Simulation summary

## AuNiBi₂ [#164], neutral bismuth antisite on the nickel site, vs. pure elements, 36 atoms/cell
r²SCAN results
remark: doubtful
formation energy E_f: 1.88 eV

## RuNiCu₈Al₂ [#156], neutral missing aluminum atom (next to 8 Cu), vs. pure elements, 36 atoms/cell
optPBE-vdW results
remark: doubtful
formation energy E_f: 1.22 eV

## Zr₄MoIn₃ [#123], neutral missing indium atom (12-fold site), vs. pure elements, 32 atoms/cell
LDA results
remark: doubtful: it includes the strain energy of another functional's geometry
formation energy E_f: 2.36 eV

## In4Al3P4As3 [P1], neutral P-on-Al antisite (next to 4 P), 28-atom cell, from the pure elements
r²SCAN results
formation energy E_f: 3.30 eV

## Zr₆RhSn [#200], neutral zirconium antisite on the tin site, vs. pure elements, 32 atoms/cell
r²SCAN+SOC results
formation energy E_f: 2.09 eV

## V₃AlC₂ [#194], neutral vanadium antisite on the aluminum site, vs. pure elements, 48 atoms/cell
GGA-PBEsol results
formation energy E_f: 1.30 eV

## Zr₂Ta₄C₅Si [#6], neutral missing carbon atom (site 4 of 5), vs. pure elements, 24 atoms/cell
PET-OMAD-S (machine-learned potential) results
formation energy E_f: 1.59 eV

## BaCaCdSb₂ [#36], neutral missing barium atom, vs. pure elements, 30 atoms/cell
BLYP results
remark: doubtful: it includes the strain energy of another functional's geometry
formation energy E_f: 3.60 eV

## Mg5CuZn4 [P4/mmm], neutral Cu vacancy, 40-atom cell, from the pure elements
GGA-PBEsol results
formation energy E_f: 0.39 eV

## Sc₂In₃Ga₃N₈ [#8], neutral missing scandium atom (site 2 of 2), vs. pure elements, 32 atoms/cell
r²SCAN+rVV10 results
remark: doubtful: it includes the strain energy of another functional's geometry
formation energy E_f: 9.70 eV

## In₃Ga₅P₈ [#8], neutral gallium self-interstitial, vs. pure elements, 48 atoms/cell
r²SCAN results
formation energy E_f: 3.61 eV

## Sr₂YAgSe₄ [#10], neutral selenium self-interstitial, vs. pure elements, 32 atoms/cell
rev-vdW-DF2 results
remark: doubtful: it includes the strain energy of another functional's geometry
formation energy E_f: 1.00 eV

## Y₆RhIn₂ [#189], neutral missing yttrium atom (13-fold site), vs. pure elements, 27 atoms/cell
r²SCAN results
formation energy E_f: 1.96 eV

## Ca₄GaP [#123], neutral phosphorus self-interstitial, vs. pure elements, 24 atoms/cell
BEEF-vdW results
remark: doubtful: it includes the strain energy of another functional's geometry
formation energy E_f: -1.60 eV

## Sc₂Cu₂Bi [#127], neutral missing bismuth atom, vs. pure elements, 30 atoms/cell
GGA-PBEsol results
formation energy E_f: 2.68 eV

## nickel (Ni) [#166], neutral nickel self-interstitial, vs. pure elements, 27 atoms/cell
PET-OMat-S (machine-learned potential) results
formation energy E_f: 4.72 eV